Calculations on the reaction SiH3CH3* → CH3* + SiH3* on Co/Si-terminated CoSi(100) precovered with 3.2 Me-amd per nm² (1.56 nm² cell, Me-amd: N,N'-dimethylacetamidinate) with r²SCAN+rVV10//rev-vdW-DF2 (remark: the same calculation in rev-vdW-DF2 missed its lab check on clean surfaces' barriers; the layer has a lower arrangement that the search missed; the slab's lower magnetic state isn't used) yield a reverse activation barrier from the separately adsorbed products of 1.53 eV and an energy of the transition state relative to the gas-phase reactant of 0.60 eV.